Computed values

compound	symmetry	theory	remark	formation energy [eV per atom]
iridium monoboride	Pnma, no. 62	HSE	doubtful: it includes the strain energy of another functional's geometry	-0.33
Al1 Ba1 Zn2	R3m, no. 160	MACE-MPA-0 (machine-learned potential)	-	-0.17
Al1 Pt5	C2/m, no. 12	GGA-PBEsol	-	-0.43
Cd2 In1 O8 Sc3	Cm, no. 8	HSE	doubtful: it includes the strain energy of another functional's geometry	-2.50
LaPd4Ga	Cmmm	HSE	-	-0.98
V5W3Pd4	I4mm	GGA-PBEsol	-	-0.05
Bi1 Cu2 O4	I4_1/a, no. 88	SevenNet-0 (machine-learned potential)	-	-0.87
As2 Mn1 Pd1 Sr1	I-4m2, no. 119	GGA-PBEsol	-	-0.66
B6 Sc1 V2	P6/mmm, no. 191	r²SCAN	-	-0.82
Al4 Cu2 Ir1	Cmmm, no. 65	r²SCAN+SOC	doubtful: it includes the strain energy of another functional's geometry	-0.52
NbPtNi4	F-43m	r²SCAN	-	-0.36
SnGe5C2	Pmm2	PET-OMat-S (machine-learned potential)	-	0.49
In2 Mg7	P-31m, no. 162	r²SCAN	-	-0.05
Co3 Fe1 Mn1 Ni2 Pt1	P2/m, no. 10	r²SCAN	-	-0.16
Cs2 I6 Th1	P-3m1, no. 164	SOGGA	doubtful: it includes the strain energy of another functional's geometry	-1.57
lithium hexafluoroplatinate(IV)	P4_2/mnm, no. 136	r²SCAN	-	-2.35
Ba1 Ir1 O6 Pd1	P312, no. 149	GGA-PBEsol	-	-1.17
TaPt	P4/mmm	MACE-MPA-0 (machine-learned potential)	-	-0.65
N1 Zn1 Zr2	Cmcm, no. 63	PET-MAD-S 1.6 (machine-learned potential)	-	-1.18
Cu1 Eu1 Ga2	Cmcm, no. 63	GGA-PBEsol	-	-0.46
ordered Sn0.4Ge0.6S0.2Te0.1Se0.7	Pm, no. 6	GGA-PBEsol	-	-0.31
BaMnRhP2	I-4m2	r²SCAN	-	-0.94
VNi2Ga	I4/mmm	r²SCAN	doubtful: it includes the strain energy of another functional's geometry	-0.31
Ga3 Sr2	Cmcm, no. 63	DFT-LDA	doubtful: it includes the strain energy of another functional's geometry	-0.54